DFT results

Crystal & Symmetry & Case & Theory & Computed band gap [eV] \\
\hline
IrRu & P3̄m1 & - & optB88-vdW & 0.00 \\
K₂RbP & Fm3̄m & (110)-oriented surface, d_slab = 8.4 Å & DFT-HSE06 & 0.51 \\
Ga₂AlIn₃As₃Sb₃ & P31m & - & evGW@r²SCAN & 0.50 \\
Ca₂SiO₄ (dicalcium silicate) & C2/c & (001)-oriented surface, d_slab = 5.9 Å & HISS & 6.18 \\
WAg₂Se₄ & I4̄2m & nanosheet, 2-layer slab & DFT (LDA) & 1.09 \\
Sn3Te & P4/mmm & (110) surface, 12.3 Å film & v2-sregTM & 0.00 \\
ZrCoGe & P4/nmm & (100) surface, 3.8 Å film & MS0 & 0.00 \\
Mg3Hf3Zr & P63/m & - & DFT-r2SCAN & 0.00 \\